First-principles data

At the HSE level, Ba2SnTe3 (C2/c) (at 3 GPa) shows a largest Sn–ligand distance in the first coordination shell of 3.213 Å and a change in cell volume of -8.040 %. According to r²SCAN, Sn3Si (Imm2) (at 1.5 GPa) has a largest Sn–ligand distance in the first coordination shell of 2.828 Å and a change in cell volume of -2.736 %. According to r²SCAN, monoclinic La4NiPt3Sn2 (#8) ((010)-plane biaxial strain: -1%) has a largest Sn–ligand distance in the first coordination shell of 2.890 Å and a lattice strain Δd/d_0 of the (010) planes of 1.287 %. At the HSE level, orthorhombic dicalcium stannate (#55) ((100)-plane biaxial strain: +3%) shows a largest Sn–ligand distance in the first coordination shell of 2.168 Å and a lattice strain Δd/d_0 of the (100) planes of -1.674 %. At the r²SCAN level, monoclinic Au6Sn5 (#15) ((001)-plane biaxial strain: +1.5%) shows a largest Sn–ligand distance in the first coordination shell of 3.074 Å and a lattice strain Δd/d_0 of the (001) planes of -4.880 %. According to GGA-PBEsol, orthorhombic Co4La3LuSn2 (#38) (P = 1.5 GPa) has a largest Sn–ligand distance in the first coordination shell of 3.335 Å and a change in cell volume of -1.768 %. At the r²SCAN level, orthorhombic MgPbSe2Sn3Te3 (#38) ((001)-plane biaxial strain: -0.5%) shows a largest Sn–ligand distance in the first coordination shell of 3.564 Å and a lattice strain Δd/d_0 of the (001) planes of 0.088 %. According to r²SCAN, monoclinic Ge2Se3Sn4Te3 (#10) ((001)-plane biaxial strain: +0.5%) has a largest Sn–ligand distance in the first coordination shell of 3.173 Å and a lattice strain Δd/d_0 of the (001) planes of -0.454 %. According to HSE, orthorhombic Pb4Se2SnTe3 (#44) ((010)-plane biaxial strain: +1.5%) has a largest Sn–ligand distance in the first coordination shell of 3.203 Å and a lattice strain Δd/d_0 of the (010) planes of -0.204 %. At the r2SCAN+D3(BJ) level, monoclinic S2Se2SnTi (#8) (ε_[010] = -1.6%, uniaxial) shows a largest Sn–ligand distance in the first coordination shell of 2.701 Å and an average strain perpendicular to the loading direction of 0.472 %. According to r²SCAN, Sn3Ge2 (Imm2) (-1.5% uniaxial strain along [001]) has a largest Sn–ligand distance in the first coordination shell of 2.823 Å and an average strain perpendicular to the loading direction of 0.459 %. According to r²SCAN, Ru6In5Sn (Cmmm) (+1% biaxial strain in the (001) plane) has a largest Sn–ligand distance in the first coordination shell of 2.760 Å and a lattice strain Δd/d_0 of the (001) planes of -0.997 %. At the r²SCAN level, orthorhombic PdSn (ε_[100] = -0.75%, uniaxial) shows a largest Sn–ligand distance in the first coordination shell of 2.821 Å and an average strain perpendicular to the loading direction of 0.339 %. At the r²SCAN level, monoclinic SSe3Sn4 (#12) (ε_[001] = -0.8%, uniaxial) shows a largest Sn–ligand distance in the first coordination shell of 3.008 Å and an average strain perpendicular to the loading direction of 0.247 %. At the GGA-PBEsol level, orthorhombic Co2CuSn2 (#51) ((100)-plane biaxial strain: +0.8%) shows a largest Sn–ligand distance in the first coordination shell of 2.794 Å and a lattice strain Δd/d_0 of the (100) planes of -0.531 %. At the r²SCAN level, monoclinic GeSn3Te4 (#13) (ε_[001] = +1.5%, uniaxial) shows a largest Sn–ligand distance in the first coordination shell of 3.402 Å and an average strain perpendicular to the loading direction of -0.377 %. At the r2SCAN+rVV10 level, ZnSnSCl2 (Cmcm) shows a largest Sn–ligand distance in the first coordination shell of 2.840 Å.